Calculations on a nanosheet of SbInSeTe₂ [R3m] (1-layer-thick film) with PET-OMAD-S+D3(BJ) (machine-learned potential) yield a cleavage energy E_cl of 0.74 J/m^2.

Calculations on the (100) surface of Al₅P₃As₂ [C2] (17.6-Å-thick slab) with r²SCAN yield an E_vac − E_VBM of 5.31 eV.

With HSE, we obtain for a neutral Cr vacancy in Zr3Cr2N5 [C2/m] (30-atom cell) a near-Fermi-level density of states (DOS, window half-width ≈ 0.4 eV) of 0.186 states/eV per atom, a spin polarisation of the electronic states near the Fermi level of -14.21 %, a total magnetic moment per cell of 11.28 μB and a maximum local spin moment of 2.562 μB.

With rMS-RPBEl, we obtain for the (100) surface of CoNi₃Al₃ [Imm2] (6.6-Å-thick slab) an E_vac − E_F of 4.20 eV.